Calculations on Au2Ag6Sb (Immm, No. 71) with DFT-r2SCAN yield a volume of 18.3 Å³ per atom.